Calculated properties

At the DFT (LDA) level, NaNCO (No. 160) (+1% biaxial strain parallel to (0001)) shows an effective mass of electrons of 0.64 m_e. According to DFT (PBEsol), zinc-blende ZnO has an effective mass of electrons of 0.12 m_e. In experiments on ZnO (P63mc), the electron mass is 0.28 m_e (density-of-states). At the DFT (PBEsol) level, ordered ZnSe0.5Te0.5 (No. 115) shows an effective mass of electrons of 0.09 m_e. According to DFT (PBEsol), rock-salt strontium selenide has an effective mass of electrons of 0.37 m_e. At the DFT (PBEsol) level, B1 lithium fluoride shows an effective mass of electrons of 0.89 m_e. At the DFT (PBE) level, ordered Sc0.5In0.5N (No. 166) (strained +3.6% in shear between [0001] and [1-100]) shows an effective mass of electrons of 0.70 m_e. According to DFT (PBEsol), rutile tin dioxide (-0.75% biaxial strain parallel to (001)) has an effective mass of electrons of 0.17 m_e. As measured, unstrained SnO2 (P42/mnm) has an electron mass of 0.3 m_e (density-of-states). At the DFT (r2SCAN) level, dolomite CaMgC2O6 (R-3) (-3% biaxial strain in the (0001) plane, other dimensions held) (remark: doubtful) shows an effective mass of electrons of 2.26 m_e. According to PBE+D3, cubic calcium fluoride (+1% biaxial strain parallel to (111)) has an effective mass of electrons of 0.55 m_e. According to DFT (PBEsol), rock-salt BaS (Fm-3m) (+1% biaxial strain in the (001) plane) (remark: doubtful) has an effective mass of electrons of 0.42 m_e. According to GLLB-SC, ordered Cd0.5Zn0.5Te (No. 160) has an effective mass of electrons of 0.10 m_e. According to DFT (PBE), GaYN2 (No. 115) has an effective mass of electrons of 0.23 m_e. At the r2SCAN+D3(BJ) level, CaCd2P2 (No. 164) shows an effective mass of electrons of 0.15 m_e. According to PBE+D3(BJ), B3PN2 (No. 44) has an effective mass of electrons of 0.31 m_e. At the DFT (r2SCAN) level, germanium monosulfide (No. 160) (remark: doubtful: it relaxed to a cell whose proportions differ from the given one's by over 8%) shows an effective mass of electrons of 0.27 m_e. According to MS2, indium(I) chloride (No. 63) has an effective mass of electrons of 0.24 m_e. According to DFT (PBEsol), wurtzite aluminum phosphide (No. 186) has an effective mass of electrons of 0.32 m_e. At the DFT (PBE) level, Li2PdO2 (Immm) (-2.25% uniaxial strain along [010]) shows an effective mass of electrons of 0.83 m_e. At the DFT (r2SCAN) level, HfSiC2 (No. 160) (cell parameters taken from TiSiC2) (remark: doubtful) shows an effective mass of electrons of 0.47 m_e. According to DFT (PBEsol), rock-salt calcium sulfide (No. 225) (+2% uniaxial strain parallel to [001]) (remark: doubtful) has an effective mass of electrons of 0.41 m_e. According to DFT (PBEsol), antifluorite lithium telluride (+2.4% [111] uniaxial strain, lateral dimensions fixed) has an effective mass of electrons of 0.35 m_e. According to WC, Al2AsSb (P-4m2) has an effective mass of electrons of 0.12 m_e. At the optB88-vdW level, rorisite (CaFCl) (P4/nmm) (-3% biaxial strain in the (001) plane) shows an effective mass of electrons of 0.79 m_e. According to MS2, GaBP2 (No. 156) has an effective mass of electrons of 0.32 m_e.